PBEsol ΔSCF on HSE06 geometries gives a Si atom (bonded to 2 Si at 2.31 to 2.34 Å and 1 Ge at 2.44 Å; 0.0 Å from the defect's centre; 0.7 Å into the Si0.75Ge0.25 from the interface) at a Si dangling bond (backed by two Si and one Ge, a centre of the Pb family) (charge -1; 0.7 Å into the Si0.75Ge0.25 from the interface) in a stack of SiO2/strained-Si0.75Ge0.25(001) (in-plane lattice constant of Si) (remark: atoms' shifts narrowly missed their lab check; one small model of the interface; the alloy is an ordered stand-in; the frozen core made Si's shifts 12% too large in test molecules) a defect-induced shift in the Si 2p binding energy of the same atom of -1.24 eV, an initial-state term of ΔEB(Si 2p) relative to the same atom in the defect-free model of -1.02 eV and a final-state relaxation contribution to the Si 2p BE shift vs. the same atom with no defect of -0.22 eV.